{"compound": "Si(100)-(2×1), with one H on each dimer atom", "system": "Cl atom (bonded to Si of the surface) of reacted SOCl2 (split into ClOS (on Si) and Cl (on Si)), coverage 0.85 per nm²", "method": "r²SCAN ΔSCF on r²SCAN+rVV10 geometries", "remark": "not checked against measurements; other products may be lower", "Cl 2p3/2 BE shift (reference: Cl attached to S in SOCl2 vapor) [eV]": -2.43, "Cl 2p3/2 initial-state shift vs. S-bound Cl in SOCl2(g) [eV]": -0.88, "final-state contribution to the Cl 2p3/2 core-level shift relative to Cl bonded to S in gas-phase SOCl2 [eV]": -1.55}
{"compound": "silanol-terminated SiO2 (α-cristobalite, (101) face) with 4.9 single ≡Si–OH sites per nm²", "system": "Cl atom (in Cl3HfMgO; bonded to Hf) of the adsorbed product of the step Mg-O-H* + HfCl4 → Mg-O-HfCl3* + HCl (earlier: MgCp2 binds at O-H and loses Cp as CpH, then H2O replaces the grafted group's Cp with OH, releasing CpH), coverage 0.61 per nm²", "method": "r²SCAN ΔSCF on r²SCAN+rVV10 geometries", "remark": "not checked against measurements; the product may have lower forms", "Cl 2p3/2 BE shift (reference: Cl attached to Hf in HfCl4 vapor) [eV]": -1.26, "Cl 2p3/2 initial-state shift vs. Hf-bound Cl in HfCl4(g) [eV]": -0.84, "final-state contribution to the Cl 2p3/2 core-level shift relative to Cl bonded to Hf in gas-phase HfCl4 [eV]": -0.42}
{"compound": "bare Ir(111)", "system": "Cl atom (bonded to Zr) of intact adsorbed ZrCl4, coverage 0.98 per nm²", "method": "r²SCAN ΔSCF on r²SCAN+rVV10 geometries", "remark": "not checked against measurements", "chemical shift of the chlorine 2p3/2 binding energy relative to chlorine bonded to zirconium in ZrCl4 vapour, corrected by adding the work function of the adsorbate-free surface [eV]": -2.43, "Cl 2p3/2 initial-state shift vs. Zr-bound Cl in ZrCl4(g), adsorbate-free surface work function added [eV]": -0.53, "final-state relaxation contribution to the Cl 2p3/2 chemical shift from chlorine bonded to zirconium in the free ZrCl4 molecule, vacuum-referenced by adding the adsorbate-free surface's work function [eV]": -1.90}
{"compound": "Al2O3 (amorphous, 7.2 surface F per nm²)", "system": "Cl atom (bonded to Ta, and to Al of the surface; Cl-Ta 2.72 Å, Cl-surface Al 2.31 Å) of intact adsorbed TaCl5, coverage 0.90 per nm²", "method": "PBEsol ΔSCF on r²SCAN+rVV10 geometries", "remark": "not checked against measurements; one small patch, and a learned potential made the glass; the surface is metastable, as it has a lower form; a bond of the surface opens", "Cl 2p3/2 XPS peak shift on the binding-energy scale (zero at Cl bonded to Ta in gas-phase TaCl5, with its heavy neighbor 2.32 Å away) [eV]": -0.29}
{"compound": "adsorbate-free Ru (0001) facet", "system": "Cl atom (bonded to Mo, and to Ru of the surface; one of 2 alike) of intact adsorbed MoCl5, coverage 0.99 per nm²", "method": "PBEsol ΔSCF on r²SCAN+rVV10 geometries", "remark": "not checked against measurements", "chemical shift of the chlorine 2p3/2 binding energy relative to chlorine bonded to hydrogen in HCl vapour, corrected by adding the work function of the adsorbate-free surface [eV]": -3.48}
{"compound": "hydroxylated (-111) face of monoclinic-phase HfO2 bearing 2.3 terminal and 2.3 bridging OH groups per square nanometer", "system": "Cl atom (bonded to Hf of the surface; accepting an H bond from O) of reacted SiMe3Cl (split into C3H9Si (on O) and Cl (on Hf)), coverage 0.76 per nm²", "method": "r²SCAN ΔSCF on r²SCAN+rVV10 geometries", "remark": "not checked against measurements; other products may be lower", "core-level shift (CLS) of Cl 2p3/2 with respect to Cl bound to Si in the free chlorotrimethylsilane molecule [eV]": -2.11, "initial-state part of the Cl 2p3/2 shift (relative to Cl bonded to Si in gaseous SiMe3Cl) [eV]": -0.56, "final-state (screening) part of the Cl 2p3/2 shift (relative to Cl bonded to Si in gaseous SiMe3Cl) [eV]": -1.55}
{"compound": "bare RuAl(110)", "system": "Cl atom (bonded to 2 Ru and Al of the surface) of reacted SiMe3Cl (split into C2H6Si (on Ru), CH3 (on Ru) and Cl (on Al and Ru)), coverage 1.00 per nm²", "method": "PBEsol ΔSCF on r²SCAN+rVV10 geometries", "remark": "not checked against measurements; other products may be lower", "core-level Cl 2p3/2 binding-energy shift (relative to Cl bonded to Si in gaseous SiMe3Cl, after adding the adsorbate-free surface's work function) [eV]": -1.57}